Computed values

GLLB-SC run on 4H-silicon carbide, +1% isotropic strain within the (0001) plane (remark: doubtful: the result may have an error that comes from the set-up or the analysis) finished: conduction-band effective mass = 0.37 m_0 [lab value: unstrained SiC (4H, P63mc): electron mass = 0.36 m_e (conductivity)]